Computed values

Crystal	Functional	Pinning factor S
Ca–Ge(110) contact with 2 ML of BeTe inserted at the interface	PBEsol line-up and work functions (HSE06 valence edge cancels)	0.14